First-principles data

Calculations on n-type carriers in YPS (Pnma) with r²SCAN + SOC (remark: The undoped crystal's own electrons and holes change the coefficient by 10 μV/K or more up to 10¹⁸ per cm³ at 600 K and up to 10¹⁹ at 900 K, and the second set's often at heavier doping and lower temperature too. Those values hang on the gap, and on giving electrons and holes the same relaxation time. r2SCAN usually makes a gap too narrow. HSE06 gives these bands a gap of 0.89 eV) yield a maximum power factor per unit relaxation time (PF/τ) for Seebeck magnitudes ≥ 100 μV/K at 900 K of 31 ×10¹⁰ W/(m K² s). Calculations on hole transport in TmAuGe (P6_3mc) with r²SCAN + SOC (remark: The undoped crystal's own electrons and holes change the coefficient by 10 μV/K or more up to 10²⁰ per cm³ at 300 K, up to 10²⁰ at 600 K and up to 10²⁰ at 900 K, and the second set's often at heavier doping and lower temperature too. Those values, of which some even have their sign reversed, hang on the overlap, and on giving electrons and holes the same relaxation time. r2SCAN can close a real gap) yield a highest power factor normalised by the relaxation time at 300 K of 2.0 ×10¹⁰ W/(m K² s), a highest power factor normalised by the relaxation time at 600 K of 7.8 ×10¹⁰ W/(m K² s) and a highest power factor normalised by the relaxation time at 900 K of 16 ×10¹⁰ W/(m K² s). With r²SCAN + SOC, we obtain for hole transport in SrGaAlSe4 (P4/nbm) a highest power factor normalised by the relaxation time at 300 K of 16 ×10¹⁰ W/(m K² s), a highest power factor normalised by the relaxation time at 600 K of 30 ×10¹⁰ W/(m K² s) and a highest power factor normalised by the relaxation time at 900 K of 40 ×10¹⁰ W/(m K² s). With r²SCAN + SOC, we obtain for n-type carriers in Cs2Te5 (Cmcm) (remark: The undoped crystal's own electrons and holes change the coefficient by 10 μV/K or more up to 10¹⁸ per cm³ at 600 K and up to 10¹⁹ at 900 K, and the second set's often at heavier doping and lower temperature too. Those values hang on the gap, and on giving electrons and holes the same relaxation time. r2SCAN usually makes a gap too narrow. HSE06 gives these bands a gap of 0.83 eV) a maximum power factor per unit relaxation time (PF/τ) for Seebeck magnitudes ≥ 100 μV/K at 300 K of 8.0 ×10¹⁰ W/(m K² s). With HSE06 + SOC, we obtain for hole transport in RhP3 (Im-3) a highest power factor normalised by the relaxation time at 300 K of 0.85 ×10¹⁰ W/(m K² s), a highest power factor normalised by the relaxation time at 600 K of 2.6 ×10¹⁰ W/(m K² s) and a highest power factor normalised by the relaxation time at 900 K of 4.7 ×10¹⁰ W/(m K² s). Calculations on n-type carriers in antiperovskite Sr3PN (Pm-3m) with r²SCAN + SOC (remark: The undoped crystal's own electrons and holes change the coefficient by 10 μV/K or more up to 10¹⁸ per cm³ at 900 K, and the second set's often at heavier doping and lower temperature too. Those values hang on the gap, and on giving electrons and holes the same relaxation time. r2SCAN usually makes a gap too narrow. HSE06 gives these bands a gap of 1.29 eV) yield a highest power factor normalised by the relaxation time at 300 K of 5.2 ×10¹⁰ W/(m K² s), a highest power factor normalised by the relaxation time at 600 K of 14 ×10¹⁰ W/(m K² s) and a highest power factor normalised by the relaxation time at 900 K of 27 ×10¹⁰ W/(m K² s). Calculations on hole transport in CsYMo2O8 (P2/c) with HSE06 + SOC yield a highest power factor normalised by the relaxation time at 300 K of 18 ×10¹⁰ W/(m K² s), a highest power factor normalised by the relaxation time at 600 K of 27 ×10¹⁰ W/(m K² s) and a highest power factor normalised by the relaxation time at 900 K of 29 ×10¹⁰ W/(m K² s). Calculations on hole transport in cubic BaSnO3 with r²SCAN + SOC yield a highest power factor normalised by the relaxation time at 300 K of 32 ×10¹⁰ W/(m K² s), a highest power factor normalised by the relaxation time at 600 K of 60 ×10¹⁰ W/(m K² s) and a highest power factor normalised by the relaxation time at 900 K of 80 ×10¹⁰ W/(m K² s). With HSE06 + SOC, we obtain for n-type carriers in monoclinic RbH2PO4 (P2_1/m) a highest power factor normalised by the relaxation time at 300 K of 2.9 ×10¹⁰ W/(m K² s), a highest power factor normalised by the relaxation time at 600 K of 8.2 ×10¹⁰ W/(m K² s) and a highest power factor normalised by the relaxation time at 900 K of 15 ×10¹⁰ W/(m K² s). Calculations on n-type carriers in La2O2(CO3) (Ama2) with HSE06 + SOC yield a highest power factor normalised by the relaxation time at 300 K of 10 ×10¹⁰ W/(m K² s), a highest power factor normalised by the relaxation time at 600 K of 23 ×10¹⁰ W/(m K² s) and a highest power factor normalised by the relaxation time at 900 K of 32 ×10¹⁰ W/(m K² s). With r²SCAN + SOC, we obtain for n-type carriers in BaZnSi3O8 (P-1) a highest power factor normalised by the relaxation time at 300 K of 2.9 ×10¹⁰ W/(m K² s), a highest power factor normalised by the relaxation time at 600 K of 8.0 ×10¹⁰ W/(m K² s) and a highest power factor normalised by the relaxation time at 900 K of 14 ×10¹⁰ W/(m K² s). With r²SCAN + SOC, we obtain for hole transport in stannite-type Cu2ZnGeS4 (remark: The undoped crystal's own electrons and holes change the coefficient by 10 μV/K or more up to 10¹⁹ per cm³ at 900 K, and the second set's often at heavier doping and lower temperature too. Those values hang on the gap, and on giving electrons and holes the same relaxation time. r2SCAN usually makes a gap too narrow. HSE06 gives these bands a gap of 1.64 eV) a maximum power factor per unit relaxation time (PF/τ) for Seebeck magnitudes ≥ 100 μV/K at 300 K of 11 ×10¹⁰ W/(m K² s). With r²SCAN + SOC, we obtain for electrons in rock-salt CsH (Fm-3m) a highest power factor normalised by the relaxation time at 300 K of 11 ×10¹⁰ W/(m K² s), a highest power factor normalised by the relaxation time at 600 K of 31 ×10¹⁰ W/(m K² s) and a highest power factor normalised by the relaxation time at 900 K of 56 ×10¹⁰ W/(m K² s). Calculations on n-type carriers in RbInTe2 (I4/mcm) with r²SCAN + SOC yield a maximum power factor per unit relaxation time (PF/τ) for Seebeck magnitudes ≥ 100 μV/K at 300 K of 2.6 ×10¹⁰ W/(m K² s) and a maximum power factor per unit relaxation time (PF/τ) for Seebeck magnitudes ≥ 100 μV/K at 600 K of 23 ×10¹⁰ W/(m K² s). With HSE06 + SOC, we obtain for hole transport in Na2Ba2B10O17(OH)2 (C2) (remark: The holes are so heavy that they may hop rather than move in bands, which the calculation assumes) a highest power factor normalised by the relaxation time at 300 K of 3.1 ×10¹⁰ W/(m K² s), a highest power factor normalised by the relaxation time at 600 K of 2.2 ×10¹⁰ W/(m K² s) and a highest power factor normalised by the relaxation time at 900 K of 1.9 ×10¹⁰ W/(m K² s). With r²SCAN + SOC, we obtain for n-type carriers in LuScO3 (Pnma) a highest power factor normalised by the relaxation time at 300 K of 23 ×10¹⁰ W/(m K² s), a highest power factor normalised by the relaxation time at 600 K of 41 ×10¹⁰ W/(m K² s) and a highest power factor normalised by the relaxation time at 900 K of 44 ×10¹⁰ W/(m K² s). With HSE06 + SOC, we obtain for hole transport in ZnSnAsP (Cc) a highest power factor normalised by the relaxation time at 300 K of 9.2 ×10¹⁰ W/(m K² s), a highest power factor normalised by the relaxation time at 600 K of 33 ×10¹⁰ W/(m K² s) and a highest power factor normalised by the relaxation time at 900 K of 64 ×10¹⁰ W/(m K² s). With r²SCAN + SOC, we obtain for n-type carriers in BaGaAlSe4 (P4/nbm) a maximum power factor per unit relaxation time (PF/τ) for Seebeck magnitudes ≥ 100 μV/K at 300 K of 2.5 ×10¹⁰ W/(m K² s), a maximum power factor per unit relaxation time (PF/τ) for Seebeck magnitudes ≥ 100 μV/K at 600 K of 7.4 ×10¹⁰ W/(m K² s) and a maximum power factor per unit relaxation time (PF/τ) for Seebeck magnitudes ≥ 100 μV/K at 900 K of 19 ×10¹⁰ W/(m K² s). With HSE06 + SOC, we obtain for n-type carriers in CsBrF6 (R-3) (remark: The electrons are so heavy that they may hop rather than move in bands, which the calculation assumes) a highest power factor normalised by the relaxation time at 300 K of 8.9 ×10¹⁰ W/(m K² s), a highest power factor normalised by the relaxation time at 600 K of 6.4 ×10¹⁰ W/(m K² s) and a highest power factor normalised by the relaxation time at 900 K of 4.8 ×10¹⁰ W/(m K² s). Calculations on n-type carriers in AgCuZnSiTe4 (I-4) with r²SCAN + SOC (remark: The undoped crystal's own electrons and holes change the coefficient by 10 μV/K or more up to 10¹⁸ per cm³ at 600 K and up to 10¹⁹ at 900 K, and the second set's often at heavier doping and lower temperature too. Those values hang on the gap, and on giving electrons and holes the same relaxation time. r2SCAN usually makes a gap too narrow. HSE06 gives these bands a gap of 0.79 eV) yield a maximum power factor per unit relaxation time (PF/τ) for Seebeck magnitudes ≥ 100 μV/K at 600 K of 15 ×10¹⁰ W/(m K² s) and a maximum power factor per unit relaxation time (PF/τ) for Seebeck magnitudes ≥ 100 μV/K at 900 K of 28 ×10¹⁰ W/(m K² s). Calculations on hole transport in MgPtO3 (R3c) with HSE06 + SOC yield a highest power factor normalised by the relaxation time at 300 K of 16 ×10¹⁰ W/(m K² s), a highest power factor normalised by the relaxation time at 600 K of 25 ×10¹⁰ W/(m K² s) and a highest power factor normalised by the relaxation time at 900 K of 26 ×10¹⁰ W/(m K² s). Calculations on n-type carriers in DyAsS (Pnma) with HSE06 yield a maximum power factor per unit relaxation time (PF/τ) for Seebeck magnitudes ≥ 100 μV/K at 300 K of 26 ×10¹⁰ W/(m K² s) and a maximum power factor per unit relaxation time (PF/τ) for Seebeck magnitudes ≥ 100 μV/K at 900 K of 82 ×10¹⁰ W/(m K² s). With HSE06 + SOC, we obtain for n-type carriers in PbSb2O6-type SrSb2O6 a highest power factor normalised by the relaxation time at 300 K of 2.7 ×10¹⁰ W/(m K² s), a highest power factor normalised by the relaxation time at 600 K of 7.5 ×10¹⁰ W/(m K² s) and a highest power factor normalised by the relaxation time at 900 K of 13 ×10¹⁰ W/(m K² s). With r²SCAN + SOC, we obtain for n-type carriers in C4H8BNaO4 (C2/c) a highest power factor normalised by the relaxation time at 300 K of 6.8 ×10¹⁰ W/(m K² s), a highest power factor normalised by the relaxation time at 600 K of 17 ×10¹⁰ W/(m K² s) and a highest power factor normalised by the relaxation time at 900 K of 27 ×10¹⁰ W/(m K² s).